DFT results

K2MnCl4Br2 (space group I4/mmm, #139), uniaxial strain ∥ [001]: +1.2% by WC -> calculated band gap 0.64 eV
Sr2SI2 (space group R-3m, #166) by LDA (VWN) -> harmonic average of the effective mass of holes over crystal directions 0.684 m_e